Calculated properties

formula  case  functional  remark  adsorption energy with surface reaction, referenced to the gas-phase molecule (exothermic negative) [eV]
InMe3 adsorbed on GaN(10-10), with one F on each top Ga and one H on each top N  coverage 1.01 per nm², reacted: split into InC2H6F (with F from the surface, on F) and CH3 (on Ga), 1 In-C bond opened  rev-vdW-DF2//r2SCAN+rVV10  not checked against measurements; other products may be lower  -1.68
acetic acid adsorbed on bare amorphous HfO2  coverage 0.84 per nm², reacted: split into C2H3O2 (on Hf) and H (on O), 1 O-H bond opened  ωB97M-V//r2SCAN+rVV10  not checked against measurements; one small patch, and a learned potential made the glass; other products may be lower  -2.72